| compound | symmetry | system | method | remark | transition level ε(+1/0) measured from the VBM [eV] | pressure derivative of the (+1/0) level position above the valence-band maximum [meV/GPa] | d[E_C − ε(+1/0)]/dP [meV/GPa] |
|---|---|---|---|---|---|---|---|
| HfZrO4 | Pc | Al replacing Zr next to an O-site vacancy, an ordered alloy, in its lowest form at each charge | DFT-HSE06 | its two charges lie on unlike sites or axes; not checked against measurements | 4.09 | -43 | 54 |